Simulation summary

According to r²SCAN+rVV10, Ba2GeAs2 (P2_1/c, #14) has a mean electron mass of 0.60 electron masses. According to DFT-r2SCAN, GdLu(PO4)2 (I-4m2, #119) has a site moments (Gd) of 6.87 μB. According to DFT-r2SCAN, Ca2NiIn2 (C2/m, #12) has a resistivity times mean free path along worst axis of 36.1 ×10⁻¹⁶ Ω m². According to DFT-r2SCAN, La6Ni3Cu (P2_1/m, #11) has an energy of formation of -0.2 eV per atom. At the DFT-r2SCAN level, NiCo4S8 (F-43m, #216) shows a states at the Fermi level of 0.43 per eV per atom. According to DFT-r2SCAN, CaLa2GeO6 (R-3, #148) has a volume of 13 Å³ per atom. According to r²SCAN+rVV10, C2H3ClOS (Pnma, #62) has an electron mass (along a) of 5.4 m_e, an electron mass (along b) of 6.2 m_e and an electron mass (along c) of 9.8 m_e. At the DFT-r2SCAN level, La2NiP2 (P63/mmc) shows a field gradient Vzz (La) of -3.64 ×10²¹ V/m², a field gradient's asymmetry (La) of 0.00, a quadrupole coupling size (La) of 18.1 MHz, a highest NQR line (La) of 3.88 MHz, a field gradient Vzz (Ni) of 6.89 ×10²¹ V/m² and a field gradient's asymmetry (Ni) of 0.00.